| Crystal | Space group | System | Theory | Remark | Result |
|---|---|---|---|---|---|
| Hf2Sn2Ge4SO15 | Cm | close pair | HSE12+SOC | doubtful: it includes the strain energy of another functional's geometry | pair association energy (negative favors association) -1.060 eV |
| orthorhombic Bi2Al4O9 | Pbam | - | MACE-MPA-0 (machine-learned potential) | - | heat of formation -2.61 eV atom⁻¹ |
| rhombohedral Ge5S2Se2Te | R3m | (11-20) face, 7.8 Å thick | r²SCAN | - | calculated VBM–CBM gap 1.15 eV |
| trigonal Ti6In2N | P-3m1 | (10-10) face, 10.2 Å thick | r²SCAN | - | surface energy σ 1.71 J m-2 |
| tetragonal ordered Ga0.4Al0.6N | I-4m2 | neutral N-on-Ga antisite (N_Ga), 50-atom host supercell | HSE06 | - | average outward breathing displacement of the defect's nearest neighbours -0.053 Å; maximum atomic displacement in the host lattice 0.367 Å |
| orthorhombic Sc2Pt4AlSi | Amm2 | (010) face, 8.8 Å thick | r²SCAN+SOC | - | mean density of states in a window of roughly ±0.2 eV centred on EF 0.404 states/eV per atom |
| orthorhombic Sr4TaSbN2O6 | Amm2 | - | LDA | doubtful: it includes the strain energy of another functional's geometry | heat of formation -2.65 eV atom⁻¹ |
| monoclinic AgNCO | P21/m | Co-on-Ag substitution (Co_Ag), 1 out of 8 | rVV10 | - | total spin magnetic moment of the cell 2 Bohr magnetons; largest on-site spin moment 1.758 Bohr magnetons |
| cubic TaGe | F-43m | - | vdW-DF | - | cell volume per atom 25.9 Å³/atom |
| monoclinic InTe | C2/m | neutral Te monovacancy (V_Te) (site 2 of 3), 36-atom host supercell | r²SCAN+D3(BJ) | - | average outward breathing displacement of the defect's nearest neighbours -0.380 Å; maximum atomic displacement in the host lattice 0.484 Å |
| tetragonal FeCuAl | P4/nmm | (100) face, 5.8 Å thick | r²SCAN | - | average distance from each atom to its closest neighbor 2.433 Å; film thickness (nucleus to nucleus) 4.390 Å; shortest nearest-neighbor distance 2.371 Å |
| CdCl2 | - | neutral Cd vacancy in a sheet, 36-atom cell | r²SCAN | - | electron affinity χ 8.29 eV |